DFT results

compound	space group	functional	average Lu-site bond length (8 nearest neighbors) [Å]
Lu<sub>3</sub>ZrRu<sub>4</sub>	C2/m, #12	DFT (r2SCAN)	2.864